With MACE-MPA-0 (machine-learned potential), we obtain for a (1 0 0) slab of TiNiSi (P4/nmm) (7.2 Å film) a surface energy of 2.3 J/m2. With DFT (LDA), we obtain for a (0 0 1) slab of FeSi-type CrSi (11.4 Å film) (remark: doubtful: it includes the strain energy of another functional's geometry) a surface energy of 2.6 J/m2. Calculations on a (112̄0) slab of ScGaAlN₃ (P3m1) (8.1 Å film) with DFT (r2SCAN) yield a surface energy of 1.7 J/m2. With PET-OMAD-S (machine-learned potential), we obtain for a (0001) slab of Cu₃Ga (P6₃/mmc) (8.5 Å film) a surface energy of 1.3 J/m2. With DFT (LDA), we obtain for a (0001) slab of β-Ge₃N₄ (P6₃/m) (6.1 Å film) a surface energy of 2.3 J/m2. With SevenNet-l3i5 (machine-learned potential), we obtain for a (1 1 0) slab of TaNb (Pm3̄m) (7.0 Å film) a surface energy of 2.0 J/m2. Calculations on a (0 1 0) slab of BaCa₂F₆ (Immm) (5.8 Å film) with PET-MAD-S 1.6 (machine-learned potential) yield a surface energy of 0.9 J/m2. With MACE-MPA-0 (machine-learned potential), we obtain for a (1 0 0) slab of BaSrTiHfO₆ (I4̄) (11.4 Å film) a surface energy of 1.0 J/m2. Calculations on the (100) surface of ZrCuInBi (P4/nmm) (6.3 Å film) with PET-OMat-S (machine-learned potential) yield a surface energy of 0.8 J/m2. With DFT (r2SCAN), we obtain for the (010) surface of Ca2Ge (Pnma) (4.8 Å film) a surface energy of 0.6 J/m2. With DFT (PBEsol), we obtain for the (100) surface of Ga2AlSbAs2 (I-4m2) (6.2 Å film) a surface energy of 0.7 J/m2. Calculations on a (112̄0) slab of MgSnSb₂ (R3m) (4.6 Å film) with DFT (PBEsol) yield a surface energy of 0.4 J/m2. Calculations on a (101̄0) slab of LiAg (P6₃/mmc) (12.7 Å film) with DFT (PBE) yield a surface energy of 0.6 J/m2. With rev-vdW-DF2, we obtain for a (112̄0) slab of δ1-MoN (8.5 Å film) a surface energy of 2.4 J/m2. With MACE-MPA-0 (machine-learned potential), we obtain for a (1 0 0) slab of SrBiO₂I (Cmcm) (11.7 Å film) a surface energy of 0.8 J/m2. Calculations on a (112̄0) slab of EuGe2-type CaSi₂ (9.7 Å film) with DFT (PBEsol) yield a surface energy of 0.9 J/m2.